Simulation summary

PBEsol gives Bi4Ni4Ti3 [I-42m] an electron effective mass m* of 0.66 m0.
HSE06 gives HfMoO4 (100) [Cmmm] (6.7-Å-thick slab) a max. atomic spin moment m_s of 1.157 μB.